Calculated properties

When LiSi3As3 in P63/m, No. 176 is calculated with a learned potential, on slabs that it relaxed and DFT didn't, the mean surface energy of the equilibrium shape, from slabs that a learned potential relaxed and DFT didn't is 0.47 J/m², the share of the equilibrium shape on its main form of face, from slabs that a learned potential relaxed and DFT didn't is 80 %, the flatness of the equilibrium shape, from slabs that a learned potential relaxed and DFT didn't is 1, the elongation of the equilibrium shape, from slabs that a learned potential relaxed and DFT didn't is 2.92 and the sphericity of the equilibrium shape, from slabs that a learned potential relaxed and DFT didn't is 0.80. We ran a learned potential, on slabs that it relaxed and DFT didn't on Y8C3 in R-3m, No. 166 and found that its mean surface energy of the equilibrium shape, from slabs that a learned potential relaxed and DFT didn't is 1.15 J/m², its share of the equilibrium shape on its main form of face, from slabs that a learned potential relaxed and DFT didn't is 57 %, its flatness of the equilibrium shape, from slabs that a learned potential relaxed and DFT didn't is 1.24, its elongation of the equilibrium shape, from slabs that a learned potential relaxed and DFT didn't is 1 and its sphericity of the equilibrium shape, from slabs that a learned potential relaxed and DFT didn't is 0.91. When Sr7Ru12O36(O2)2 in P-1, No. 2 is calculated with a learned potential, on slabs that it relaxed and DFT didn't, the mean surface energy of the equilibrium shape, from slabs that a learned potential relaxed and DFT didn't is 0.64 J/m², the share of the equilibrium shape on its main form of face, from slabs that a learned potential relaxed and DFT didn't is 42 %, the flatness of the equilibrium shape, from slabs that a learned potential relaxed and DFT didn't is 1.99, the elongation of the equilibrium shape, from slabs that a learned potential relaxed and DFT didn't is 1.04 and the sphericity of the equilibrium shape, from slabs that a learned potential relaxed and DFT didn't is 0.85. We ran a learned potential, on slabs that it relaxed and DFT didn't on Nb3SbSe6 in P6322, No. 182 and found that its mean surface energy of the equilibrium shape, from slabs that a learned potential relaxed and DFT didn't is 0.61 J/m², its share of the equilibrium shape on its main form of face, from slabs that a learned potential relaxed and DFT didn't is 51 %, its flatness of the equilibrium shape, from slabs that a learned potential relaxed and DFT didn't is 2.49, its elongation of the equilibrium shape, from slabs that a learned potential relaxed and DFT didn't is 1 and its sphericity of the equilibrium shape, from slabs that a learned potential relaxed and DFT didn't is 0.80. We ran a learned potential, on slabs that it relaxed and DFT didn't on GdInTeO6 in P321, No. 150 and found that its mean surface energy of the equilibrium shape, from slabs that a learned potential relaxed and DFT didn't is 1.46 J/m², its share of the equilibrium shape on its main form of face, from slabs that a learned potential relaxed and DFT didn't is 49 %, its flatness of the equilibrium shape, from slabs that a learned potential relaxed and DFT didn't is 1.01, its elongation of the equilibrium shape, from slabs that a learned potential relaxed and DFT didn't is 1 and its sphericity of the equilibrium shape, from slabs that a learned potential relaxed and DFT didn't is 0.95. We ran a learned potential, on slabs that it relaxed and DFT didn't on HfVGe in I4/mmm, No. 139 and found that its mean surface energy of the equilibrium shape, from slabs that a learned potential relaxed and DFT didn't is 2.39 J/m², its share of the equilibrium shape on its main form of face, from slabs that a learned potential relaxed and DFT didn't is 48 %, its flatness of the equilibrium shape, from slabs that a learned potential relaxed and DFT didn't is 1.01, its elongation of the equilibrium shape, from slabs that a learned potential relaxed and DFT didn't is 1 and its sphericity of the equilibrium shape, from slabs that a learned potential relaxed and DFT didn't is 0.94. We ran a learned potential, on slabs that it relaxed and DFT didn't on Si4O7Te in P-62c, No. 190 and found that its mean surface energy of the equilibrium shape, from slabs that a learned potential relaxed and DFT didn't is 0.92 J/m², its share of the equilibrium shape on its main form of face, from slabs that a learned potential relaxed and DFT didn't is 75 %, its flatness of the equilibrium shape, from slabs that a learned potential relaxed and DFT didn't is 1, its elongation of the equilibrium shape, from slabs that a learned potential relaxed and DFT didn't is 2.18 and its sphericity of the equilibrium shape, from slabs that a learned potential relaxed and DFT didn't is 0.85. When Hf4Ti3In2PbB6N2 in P3m1 (face: (1 1 0)) is calculated with a learned potential, on slabs that it relaxed and DFT didn't, the mean surface energy of the equilibrium shape, from slabs that a learned potential relaxed and DFT didn't is 1.20 J/m², the share of the equilibrium shape on its main form of face, from slabs that a learned potential relaxed and DFT didn't is 67 %, the flatness of the equilibrium shape, from slabs that a learned potential relaxed and DFT didn't is 3.82, the elongation of the equilibrium shape, from slabs that a learned potential relaxed and DFT didn't is 1, the sphericity of the equilibrium shape, from slabs that a learned potential relaxed and DFT didn't is 0.69 and the share of the equilibrium shape on {110}, from slabs that a learned potential relaxed and DFT didn't is 11 %.